First-principles data

* Zr5Pb3S [P6_3/mcm]: DFT (r2SCAN) Zr 4d PDOS per atom integrated over occupied states 3.1, Zr 4d-band center vs. E_F (occupied states) -2.07 eV, Pb 6s PDOS per atom integrated over occupied states 1.4, Pb 6s-band center vs. E_F (occupied states) -9.46 eV, Pb 6p PDOS per atom integrated over occupied states 3.0, Pb 6p-band center vs. E_F (occupied states) -2.80 eV
* Pd6ZnBi [P4/mmm]: DFT (r2SCAN) Pd 4d PDOS per atom integrated over occupied states 9.4, Pd 4d-band center vs. E_F (occupied states) -2.53 eV, Zn 3d PDOS per atom integrated over occupied states 10, Zn 3d-band center vs. E_F (occupied states) -6.83 eV, Bi 6s PDOS per atom integrated over occupied states 1.8, Bi 6s-band center vs. E_F (occupied states) -10.96 eV
* SiSe2 (silicon diselenide) [I4/mcm]: r2SCAN+rVV10 shifted to the HSE06 gap ordinary-ray index of refraction at a wavelength of 589 nm 2.20, RI at 589 nm (along c) 2.54
* CsMgMoF6 [Imma]: r2SCAN+U m*_DOS (electrons) 1.5 mₑ, effective conduction band density of states (300 K) 4.4e+19 per cm³, energy separation to the next conduction band of the same spin 0.65 eV, separation between the spin-up and spin-down conduction band minima 0.24 eV, effective hole mass 4.3 mₑ, valence-band density-of-states effective mass 4.6 mₑ
* Cu2As2O7 (copper pyroarsenate) [C2/c]: DFT (r2SCAN) average Bader volume per Cu atom 10.4 Å³, average Bader volume per As atom 7.7 Å³, average Bader volume per O atom 14.6 Å³
* RbMgInBr6 [P-31c]: r2SCAN+rVV10 shifted to the HSE06 gap ordinary-ray index of refraction at a wavelength of 589 nm 1.83, RI at 589 nm (along c) 1.80
* Ce (cerium) [Cmcm]: DFT (r2SCAN) formation enthalpy 0.03 eV/atom
* Rb3Pr2HoTe6 [C2/m]: r2SCAN+rVV10 electron effective mass m* 0.50 mₑ
* ScZr3Mo8 [R3m]: DFT (r2SCAN) lightness (L*) 85, CIE 1976 a* coordinate -2, colour coordinate b* 3, C* (CIELAB color) 3
* HoRuGa3 [Pm-3m]: DFT (r2SCAN) reflectance at a wavelength of 450 nm 50 %, reflectance at a wavelength of 550 nm 54 %, reflectance at a wavelength of 633 nm 56 %, reflectance at a wavelength of 650 nm 57 %
* NbMoZn4 [F-43m]: DFT (r2SCAN) density of states at the Fermi level 0.43 per eV per atom
* SrCaHf2O6 [Imm2]: r2SCAN shifted to the HSE06 gap long-wavelength refractive index 1.96, optical dielectric constant 3.82, refractive index at 589 nm 1.99, optical birefringence (λ → ∞) 0.015, optical anisotropy Δn (589 nm) 0.015, Abbe number (ν_d) 44